With r2SCAN with a full core hole, we obtain for a hydroxyl's O at interstitial H (charge +1) in amorphous In-Ga-Zn oxide (In:Ga:Zn = 1:2:1) (remark: such values missed their lab check; a learned potential made the glass; some sites include a lasting rearrangement of the glass) a scatter (1σ) of the shift of the centroid of the O K-edge absorption (over 32 sites) of 0.23 eV, a shift of the centroid of the O K-edge absorption (relative to the same atom without the defect, mean over the 8 sites where it's bonded to 2 Ga) of 0.92 eV, a shift of the centroid of the O K-edge absorption (relative to the same atom without the defect, mean over the 5 sites where it's bonded to 1 Ga and 1 Zn) of 0.87 eV, a shift of the centroid of the O K-edge absorption (relative to the same atom without the defect, mean over the 3 sites where it's bonded to 2 In and 1 Zn) of 0.80 eV, a shift of the centroid of the O K-edge absorption (relative to the same atom without the defect, mean over the 5 sites where it's bonded to 1 In and 1 Ga) of 1.22 eV and a shift of the centroid of the O K-edge absorption (relative to the same atom without the defect, mean over the 3 sites where it's bonded to 1 In, 1 Ga and 1 Zn) of 0.83 eV.